First-principles data

When BaMg2 (P6_3/mmc, no. 194) is calculated with r²SCAN, the magnetic moment is 0.00 Bohr magnetons per atom.
We ran r2SCAN+rVV10 on Cs3As2I9 (P-3m1) and found that its magnetic moment is 0.00 Bohr magnetons per atom.